First-principles data

The (110) surface of BaZn in Pm-3m (5.6 Å film) was studied in DFT (r2SCAN), where its E_vac − EF equals 2.44 eV.
Within r2SCAN+rVV10, a Sb substitutional on Se (site 2 of 5) in ordered NbMoS1.5Se2.5 in P3m1 (1 in every 15 substituted) is found to have a lattice constant a of 3.352 Å, a unit-cell edge length c of 25.43 Å, a mean dopant–neighbour distance over the 3 closest atoms of 2.770 Å and a volumetric strain based on volume per atom of 0.757 %.
Within DFT (r2SCAN), a Bi substitutional on Sn in YZnSn in P6_3/mmc (1 in every 12 substituted) is found to have a lattice constant a of 4.458 Å, a unit-cell edge length c of 16.23 Å, a mean dopant–neighbour distance over the 3 closest atoms of 2.784 Å and a volumetric strain based on volume per atom of 0.545 %.
A S substitutional on Se (site 2 of 3) in TiMoSe3Te in P3m1 (1 in every 12 substituted) was studied in DFT (LDA), where its DOS within ~0.4 eV of EF equals 0.381 states/eV per atom.
Within SCAN+rVV10, the (010) surface plane of Ba2MgAl2As4 in C2/m (8.1 Å thick film) is found to have an ionisation energy of 3.53 eV.
Mg10NiRh7Bi2 in I4/mmm (close pair) was studied in DFT (r2SCAN), where its minimum Ni–Ni separation equals 2.925 Å.
Within DFT-PBEsol, a C substitutional on O in cubic inverse perovskite Ca3GeO (1 in every 8 substituted) (remark: doubtful: the moment doesn't fit the electron count, so bands are partly filled on this k-mesh) is found to have a cell spin magnetic moment of 1.244 Bohr magnetons and a largest single-site spin moment (m_max) of 0.131 Bohr magnetons.
The (11-20) surface of Sc4PdZnGa2 in R-3m (7.0 Å film) was studied in DFT (r2SCAN), where its mean distance to the closest neighbouring atom equals 2.814 Å, its film thickness measured between the outermost atomic centers equals 4.955 Å and its shortest nearest-neighbor distance equals 2.629 Å.
A S substitutional on Se (3-fold site) in a sheet of Bi2Se2Te (doped with 25% sulfur) was studied in hybrid DFT (HSE06) (remark: doubtful), where its conduction band minimum below the vacuum level equals 4.38 eV.
ordered BaScAuTe1.5Se1.5 in Pm was studied in DFT-PBEsol, where its ΔE_mix vs. P21/m BaScAuTe3 and P21/m BaScAuSe3 equals 48.04 meV per atom.
Within optB88-vdW, a Cd substitutional on Zn (site 2 of 3) in ScHf2Zn9 in C2/m (1 in every 27 substituted) (remark: doubtful: it includes the strain energy of another functional's geometry) is found to have a substitution energy of 0.59 eV.
Within DFT (r2SCAN), a Pd substitutional on Au in L12 AuCu3 in Pm-3m (1 in every 8 substituted) is found to have a DOS within ~0.4 eV of EF of 0.267 states/eV per atom.
Within BEEF-vdW, a Cd substitutional on Pd in Co3PdNi3 in R3 (1 in every 4 substituted) is found to have a DOS within ~0.4 eV of EF of 1.129 states/eV per atom, a spin polarization near the Fermi level of -69.30 %, a cell spin magnetic moment of 28.13 Bohr magnetons and a largest single-site spin moment (m_max) of 1.759 Bohr magnetons.
A Nb substitutional on vanadium in VTe2H in R3m (1 in every 13 substituted) was studied in rVV10, where its substitution energy equals -0.78 eV.
Within DFT (LDA), HfTiNbTe6 in Cm is found to have a calculated E_gap of 0.00 eV.
Within DFT (LDA), Ni2Pd3AuZn6 in I4mm (remark: doubtful: it includes the strain energy of another functional's geometry) is found to have an E_form of -0.40 eV per atom.
Within r2SCAN+rVV10+SOC, Co2Ni3Si10 in I4/mmm is found to have a DOS within ~0.4 eV of EF of 0.153 states/eV per atom.
Within optB88-vdW, a Sr substitutional on Mo in majindeite (Mg2Mo3O8) (1 in every 6 substituted) (remark: doubtful: it includes the strain energy of another functional's geometry) is found to have a substitution energy of 0.89 eV.
Within hybrid DFT (HSE06), the (101) surface plane of alpha-thorium(IV) chloride (11.5 Å thick film) is found to have a calculated Eg^dir of 5.608 eV.
A neutral B interstitial in Rh3PtTe8 in C2/m (36-atom cell, from the pure elements) was studied in rev-vdW-DF2 (remark: doubtful: it includes the strain energy of another functional's geometry), where its E_f equals 1.71 eV.
A neutral Ni-site vacancy (next to 2 Fe, 2 Mn, 4 Ni and 4 Pd) in Mn2FePd3Ni6 in Amm2 (24-atom supercell, referenced to the pure elements) was studied in r2SCAN+rVV10 (remark: doubtful: it includes the strain energy of another functional's geometry), where its E_f equals 1.86 eV.
A P substitutional on S in ordered BeS0.5Se0.5 in P-4m2 (1 in every 16 substituted) was studied in DFT-PBEsol (remark: doubtful: the moment doesn't fit the electron count, so bands are partly filled on this k-mesh), where its cell spin magnetic moment equals 0.699 Bohr magnetons and its largest single-site spin moment (m_max) equals 0.131 Bohr magnetons.
Within DFT (r2SCAN), Au13Cu3 in Amm2 is found to have a DOS within ~0.4 eV of EF of 0.279 states/eV per atom.
The (111) surface plane of Ni2As in Fm-3m (9.3 Å thick film) was studied in BLYP, where its DOS within ~0.2 eV of EF equals 0.790 states/eV per atom.